{"formula": "Cl on the Si site at the (112)[1-10] symmetric tilt grain boundary in C11b MoSi2", "case": "substitutional at a Si site 1.1 Å from the GB plane, one solute per 0.82 nm²", "xc": "DFT-r2SCAN", "remark": "not checked against measurements", "E_seg relative to a substitutional site in bulk MoSi2 (negative if bound) [eV]": -1.31}
{"formula": "Mo adatom on Ir(111)", "xc": "r2SCAN+rVV10", "shortest interatomic distance to Ir at the top of the lowest hopping barrier [Å]": 2.28, "Δz from the clean surface's topmost atom, at the saddle point of the hop with the lowest activation energy [Å]": 1.77, "q_Bader at the saddle point of the easiest hop [e]": 0.81, "adatom spin moment magnitude (Hirshfeld) at the lowest-barrier hopping saddle point [Bohr magnetons]": 0.00}
{"formula": "HfO2:Sc,W (6.25 and 3.12 cat%, respectively) in the monoclinic P21/c phase", "case": "fully relaxed Hf29Sc2WO64 supercell, one special quasi-random structure", "xc": "DFT-HSE06", "remark": "not checked against measurements", "average high-frequency dielectric constant ε∞": 4.32}
{"formula": "α-cristobalite SiO2(101) with 4.9 single silanols per nm²", "case": "reaction O-H* + SiMe3Cl + MeNH2 → O-SiMe3* + MeNH2·HCl (first ligand exchange), 1.63 nm² cell", "xc": "r2SCAN+rVV10", "TS distance between the Si and O atoms that become bonded [Å]": 2.19, "TS bond length of the O–H bond that is cleaved [Å]": 1.53, "TS bond length of the Si–Cl bond that is cleaved [Å]": 2.26, "lower bound on the imaginary vibrational wavenumber of the transition state [cm^-1]": 117}
{"formula": "Lu8Te", "sg": "P-62m", "case": "r2SCAN structure", "xc": "r2SCAN + Boltzmann transport with a constant mean free path", "remark": "not checked against measurements", "[ρ(B) − ρ(0)]/ρ(0) (orbital, B ⊥ J, mean of three axes, Bλ = 100 T nm) [%]": 1.9, "[ρ(B) − ρ(0)]/ρ(0) (orbital, B ⊥ J, mean of three axes, Bλ = 1000 T nm) [%]": 58, "longitudinal orbital magnetoresistance Δρ/ρ at Bℓ = 100 T nm, averaged over three axes [%]": 0.78, "longitudinal orbital magnetoresistance Δρ/ρ at Bℓ = 1000 T nm, averaged over three axes [%]": 20}
{"formula": "amorphous InGaZnO4 quenched at 270 K/ps", "case": "Zn atom (bonded to 4 O; 3.93 Å from the defect) at interstitial H (charge -1; as a hydroxyl; nearest metals Zn at 2.6 Å, In at 2.6 Å, In at 2.7 Å, Ga at 3.0 Å and In at 3.4 Å)", "xc": "LAK on r2SCAN geometries", "remark": "such values missed their lab check; a learned potential made the glass; metals trap two of the electrons, and in HSE06 such forms are almost never as stable as charge +1", "⁶⁷Zn quadrupolar coupling constant C_Q [MHz]": 43.9}
{"formula": "Al3Ru2", "sg": "I4/mmm, no. 139", "case": "V_Al–F complex, most stable of the nonequivalent Al vacancy sites, F with 4 Al and 1 Ru neighbors, including vacancy formation, F uptake from HF with H2 evolution, Al chemical potential set by pure Al", "xc": "r2SCAN+rVV10 on rescaled r2SCAN geometries", "remark": "not checked against measurements", "solution energy without ZPE correction [eV]": 4.03, "ZPE-corrected solution energy (ZPE from r2SCAN) [eV]": 3.95}
{"formula": "diamond cubic Si", "sg": "Fd-3m, no. 227", "case": "N_i–As_Si, charge +1, spin 1/2, about C1 symmetry, nucleus: N with 3 Si at 1.74 to 1.79 Å, part of the defect, 1.74 Å from the atom with the most spin", "xc": "DD-PBE0 on HSE06 geometries", "remark": "this charge is never the stable one", "isotropic hyperfine parameter A_iso of ¹⁴N [MHz]": 6.67, "nitrogen-14 anisotropic hyperfine parameter (A∥ − a)/2 [MHz]": 0.94, "e²Qq/h (¹⁴N) [MHz]": -2.34, "atomic spin population (Voronoi partitioning) [electrons]": 0.020}
{"formula": "amorphous Si4O5N2", "case": "reaction Si-N + NH3 → Si-NH2 + H-N of one molecule with one Si-N bond, at one 1.71 Å bond picked as typical, with the attacked Si bonded to 4 N, and the leaving N to 3 Si at angles of 113° and 129° to the bond", "xc": "r2SCAN+rVV10", "remark": "this method missed its lab check on reaction energies; a learned potential made the glass; other bonds change too; the attacked bond doesn't fully break", "ΔG_rxn (25 °C, each gas at 1 bar) [eV]": 2.72, "ΔG_rxn (400 °C, each gas at 1 bar) [eV]": 3.41, "ΔG_rxn (900 °C, each gas at 1 bar) [eV]": 4.30}
{"formula": "GaAs", "sg": "F-43m, no. 216", "case": "perfect dislocation with an angle of 60° between Burgers vector and line direction, Burgers vector 1/2⟨110⟩, line along ⟨110⟩, glide plane (111), core structure: Ga core: glide set, with a 5/7 ring and a single period; As core: glide set, with a 5/7 ring and its core atoms paired along the line, dipole array with cores 20 Å apart", "xc": "HSE06 on r2SCAN geometries", "remark": "this method missed its lab check", "HOMO position above bulk Ev, both cores considered, bulk bandgap 1.36 eV [eV]": 0.36, "LUMO energy above the bulk valence-band edge, both cores considered, with a bulk bandgap of 1.36 eV [eV]": 1.05}
{"formula": "protolytic elimination of HF from IrF6 + HCOOH to form Ir(HCOO)F5 in the gas phase", "xc": "ωB97X-D3(BJ)", "distance between the Ir and F atoms of the reacting bond in the first reactant [Å]": 1.83, "Mayer bond order of the reacting Ir-F bond in the first reactant": 0.96, "Hirshfeld partial charge on the Ir atom of the first reactant [e]": 0.87, "H–O interatomic distance for the bond undergoing reaction in the second reactant [Å]": 0.97, "second-reactant Mayer bond order for the H–O bond that undergoes reaction": 0.95}
{"formula": "Al2Cu", "sg": "I4/mcm, no. 140", "case": "freestanding [001]-oriented nanowire, 1.91 nm in diameter,, 96-atom Al64Cu32 repeat unit", "xc": "RPBE on rescaled r2SCAN geometries", "remark": "not checked against measurements", "energy ΔE above the bulk crystalline phase (T = 0 K) [eV per atom]": 0.228, "surface excess energy based on nominal area at 0 K [J m⁻²]": 1.17}
{"formula": "gas-phase reaction between IrH(CO)4 and CH3 yielding Ir(CO)4 and CH4 by abstraction", "xc": "PBE0-D3(BJ)//ωB97X-D3(BJ)", "remark": "the same calculation in ωB97M-V missed its lab check on transition metals' reaction enthalpies; strong spin-orbit coupling is left out", "heat of reaction ΔH at 298 K [kJ mol⁻¹]": -135.1}
{"formula": "AlN, layered hexagonal, buckling suppressed by constraint, Sc dopant on 27.1% of cation sites", "case": "fully relaxed Al35Sc13N48 supercell, one special quasi-random structure", "xc": "HSE06 on r2SCAN+rVV10 geometries", "remark": "not checked against measurements", "VBM relative to wurtzite, aligned at the anions [eV]": 1.34, "CBO with respect to the wurtzite phase (anion-aligned, positive if higher than in wurtzite) [eV]": -0.40}
{"formula": "amorphous HfO2 film surface with an areal OH density of 6.7/nm²", "case": "reaction O-H* + HfCp(NMe2)3 → O-Hf(C5H5)(NMe2)2* + HNMe2 (HfCp(NMe2)3 = (cyclopentadienyl)tris(dimethylamido)hafnium) at a full inhibitor layer of 3-hexyne (bound by hexyne + H* → C6H11*; 2.5 per nm²), less one molecule per cell,, 1.19 nm² periodic slab model", "xc": "optB88-vdW//r2SCAN+rVV10", "remark": "not checked against measurements; one patch of a glass that a learned potential made", "transition-state energy relative to the separated reactants [eV]": -0.62, "activation energy Ea referenced to the adsorbed state [eV]": 0.79, "increase in TS energy caused by the inhibitor, relative to the uninhibited surface, each at its best site [eV]": 1.12}
{"formula": "O_i defect in amorphous In-Ga oxide, cation ratio In:Ga = 1:1", "case": "at a site where it rests at charge 0 as a peroxide ion, with O bonded to Ga at 1.93 Å, and O bonded to Ga at 1.87 Å, Ga at 1.91 Å", "xc": "DFT-HSE06", "remark": "a learned potential made the glass; not checked against measurements, and a related check on crystals missed; one site in one model", "(-2/0) charge transition level above the VBM [eV]": 1.65}